With PBEsol, we obtain for BaAlGe (I4_1md) a C33 of 114.3 GPa, a C44 of 36.28 GPa, a ν_VRH of 0.212, a longitudinal wave velocity of the polycrystalline aggregate of 4.305 km s⁻¹, a polycrystalline transverse sound velocity of 2.602 km s⁻¹ and a θD from the mean sound velocity of 285.2 K.
With PBEsol, we obtain for Fe2ZrSi2 (I4/mmm) a C33 of 292.4 GPa, a C44 of 107.2 GPa, a ν_VRH of 0.295, a longitudinal wave velocity of the polycrystalline aggregate of 7.108 km s⁻¹, a polycrystalline transverse sound velocity of 3.832 km s⁻¹ and a θD from the mean sound velocity of 535.9 K.
With r²SCAN, we obtain for AgCuAl3 (P3m1) a C33 of 204.2 GPa, a C44 of 38.91 GPa, an intraband plasma frequency ωp (isotropic average) of 6.006 eV, a basal-plane Drude plasma energy ħω_p of 6.168 eV, a Drude plasma energy ħω_p along the c axis of 5.670 eV and an orientationally averaged ρλ figure of merit of 14.13 10⁻¹⁶ Ω m².
Calculations on hexagonal LaBr3 (P63/m) with PBE yield a C33 of 52.23 GPa, a C44 of 20.37 GPa, a ν_VRH of 0.284, a longitudinal wave velocity of the polycrystalline aggregate of 2.983 km s⁻¹, a polycrystalline transverse sound velocity of 1.639 km s⁻¹ and a θD from the mean sound velocity of 170.8 K.